DFT results

- amorphous Al2SiO5, reaction Al-O + NH3 → Al-NH2 + H-O of one molecule with one Al-O bond, at one 1.8 Å bond picked as typical, with the attacked Al bonded to 4 O, and the leaving O to 3 Al at angles of 123° and 127° to the bond: r2SCAN+rVV10 (remark: a learned potential made the glass; other bonds change too; the attacked bond doesn't fully break) ZPE of the transition state minus that of the free gas and the empty glass 0.09 eV, zero-point energy correction to the reaction energy (relative to the free gas and the empty glass) 0.17 eV